Calculated properties

According to r2SCAN meta-GGA, Ir7Zn5B3 in Pmma, No. 51 has an Ir-5d N(EF) per eV per Ir atom of 0.37, a Zn-3d N(EF) per eV per Zn atom of 0.014 and a B-2p N(EF) per eV per B atom of 0.13.